Calculated properties

We ran r²SCAN on BeZn5Te6 (P3m1) and found that its volume is 27.6 Å³ per atom.